compound; space group; system; functional; remark; result
hydroxylated m-HfO2(001) (7.6 bridging OH nm⁻²) after exchange of 7.6 OH nm⁻² for Br; -; reaction OH(surface) + HBr(g) → Br(surface) + H2O(g), A = 1.05 nm² per surface cell; rev-vdW-DF2//r2SCAN+rVV10; not checked against measurements; "coverage-averaged reaction energy, 0 → this coverage 0.21 eV; mean reaction energy between 5.7 nm⁻² and this coverage 0.58 eV"
bare rutile SnO2(110); -; "surface Sn atom (bonded to 5 O, and to Cl of the adsorbate; 1.3 Å below the adsorbate-free surface's top heavy atom) beside the adsorbed product of the step HfCl4 → HfCl3* + Cl*, coverage 0.78 per nm²"; PBEsol ΔSCF on r2SCAN+rVV10 geometries; "its lab check passed, but had no case like this; the product may have lower forms"; Sn 3d5/2 core-level shift with respect to the substrate line 0.20 eV
C–H activation step C5H6(a) → C5H5(a) + H(a) on the Al-terminated (100) facet of RuAl; -; -; RPBE//rev-vdW-DF2; not checked against measurements; reaction energy for separately adsorbed reactants and products -0.07 eV
Ni2Zn3Ge; Fd-3m, No. 227; r2SCAN lattice parameters and atomic positions; HSE06; -; ⟨vF⟩ 7.90 ×10⁵ m/s
post-reactive complex for IrF6 + Al(CH3)3 → Ir(CH3)F5 + Al(CH3)2F (ligand exchange, gas phase); -; quartet state; ωB97X-D3(BJ); -; net unpaired spin population on the atoms from the first reactant 2.03
reaction Ru(CH2CHCHCH2)(PhEt)* + O* → Ru(cyclo[C(CHCH3)CHCHCHCHCH])(CH2CHCHCH2)* + OH* on Ru(10-11); -; PhEt: ethylbenzene; harmonic transition-state theory on RPBE//rev-vdW-DF2; the barrier may be far too high, as the path may not begin at the reactant's lowest pose; "lg(kf/s⁻¹) at 200 °C, site-normalised, unit coverages -3.9; lg(kf/s⁻¹) at 300 °C, site-normalised, unit coverages -1.0; lg(kf/s⁻¹) at 400 °C, site-normalised, unit coverages 1.0"
wurtzite GaN alloyed with Zn and Ti at 8.33% and 8.33% of the cation sites, respectively; -; (0001)-oriented film at -2% biaxial strain, single Ga40Zn4Ti4N48 special quasirandom structure; HSE06 on r2SCAN+rVV10 geometries; this method missed its lab check; computed energy band gap (counting any defect levels) 2.65 eV
AlSb (aluminum antimonide); F-43m, No. 216; 90° Shockley partial dislocation, Burgers vector 1/6⟨112⟩, line along ⟨110⟩, glide plane (111), core structure: glide set, with the single-period reconstruction, dipole array with cores 21 Å apart; r2SCAN; "not checked against measurements; the cell has little or no gap, so it may not be converged"; "minimum bond angle at the Sb core 87 deg; max. bond angle, Sb dislocation core 141 deg"
SiF4 adsorbed on Si-terminated PtSi(011) (axes b < a < c); -; -; optB88-vdW//rev-vdW-DF2; the same calculation in rev-vdW-DF2 missed its lab check on binding energies; "ΔG_ads (harmonic approximation, 200 °C, 10 Pa) 0.77 eV; ΔG_ads (harmonic approximation, 300 °C, 10 Pa) 0.98 eV; ΔG_ads (harmonic approximation, 400 °C, 10 Pa) 1.19 eV"
3C-SiC; F-43m; O on C's site, in its lowest form at each charge; r2SCAN; not checked against measurements; "trace of the relaxation volume tensor for q = +1, EF at the VBM -0.8 Å³; relaxation volume of the defect with charge +1, electron chemical potential at the CBM -1.3 Å³; rate of change of the formation energy with equibiaxial tensile strain in (001), charge +1, Fermi level at the top of the valence band 16 meV/%; ∂E_form/∂ε for [110] uniaxial loading with free lateral relaxation, tensile strain positive, charge +1, Fermi energy at the VBM 8 meV/%"
a-In-Zn-O (cation ratio In:Zn = 1:1); -; "O atom (of those within 4 Å) whose 1s level changes most at an O vacancy holding one H (charge -1; with two electrons trapped on metals)"; HSE06 ΔSCF on r2SCAN geometries; "not checked against measurements; a learned potential made the glass; most sites may ionize in a larger cell; some sites aren't minima in HSE06; most sites are probably less stable than at charge +1"; dispersion (1 s.d.) of oxygen 1s core-level shifts among 5 sites 0.71 eV
elementary step SiBrCl* → SiBr* + Cl* over the silicon-terminated (021) facet of C49-phase TiSi2 (axis convention a < c < b); -; -; harmonic transition-state theory on r2SCAN+rVV10//rev-vdW-DF2; the same calculation in rev-vdW-DF2 missed its lab check on barriers; "log10(k1/s⁻¹), forward step, T = 200 °C 6.1; log10(k1/s⁻¹), forward step, T = 300 °C 7.1; log10(k1/s⁻¹), forward step, T = 400 °C 7.9; common logarithm of the rate constant of the back reaction in s⁻¹ per site, at 300 °C and unit coverages 0.7"
dissociative electron capture by gaseous C2HCl3 to form atomic chlorine and CCl2CH⁻ (a loose cluster of fragments); -; parent molecule: trichloroethylene; PBE0-D3(BJ)//ωB97X-D3(BJ); not checked against measurements; thermochemical threshold at 0 K 1.29 eV
Ir(111) slab with a single Ga-for-Ir substitution at 2.2 Å depth; -; -; RPBE on rescaled rev-vdW-DF2 geometries; the same calculation in rev-vdW-DF2 missed its lab check on pure metals; "ΔE_sub (Ga from GaH3(g) − 3/2 H2(g), Ir to Ir(s)) -1.70 eV; E_seg (vs. equivalent site 4.4 Å deep, negative when this site is preferred) -0.40 eV"
gas-phase oxidative addition Pt(acac)2 + HCl → PtH(acac)2Cl; -; acac: acetylacetonate; ωB97X-D3(BJ); -; "entropy of activation at 298 K and 1 bar (singlet pathway, from separated reactants) -131.0 J/(mol K); ZPE contribution to ΔH‡ relative to the separated reactants on the singlet surface 4.3 kJ/mol"
amorphous In-Ga-Zn-O (In:Ga:Zn = 1:3:2); -; "In atom (neighbours O at 2.06, 2.07, 2.14, 2.16 and 2.34 Å; nearest metal In at 3.34 Å; 3.65 Å from the defect) at an O vacancy holding one H (charge 0; as H on metal; the missing O was bonded to 2 Ga and 1 Zn; nearest metals Ga at 1.7 Å, Zn at 1.9 Å, Ga at 1.9 Å, Ga at 2.9 Å and Zn at 3.5 Å)"; r2SCAN; "a learned potential made the glass; this form is never the stable one in HSE06"; "s-like net spin within the atom's PAW radius 0.002 electrons; spin-up minus spin-down p occupancy of the atom's PAW sphere 0.001 electrons; d-orbital spin population in the atom's PAW sphere 0.000 electrons"